DFT results

alpha-molybdenum ditelluride, Pb-on-Mo substitution (PbMo) by hybrid DFT (HSE06) => distance from the Pb atom to its nearest neighbour, Te (charge +1) 2.93 Å, displacement of the Pb atom from the lattice site (charge +1) 0.11 Å, distance from the Pb atom to its nearest neighbour, Te (charge 0) 2.91 Å, displacement of the Pb atom from the lattice site (charge 0) 0.13 Å, distance from the Pb atom to its nearest neighbour, Te (charge -1) 2.91 Å, displacement of the Pb atom from the lattice site (charge -1) 0.17 Å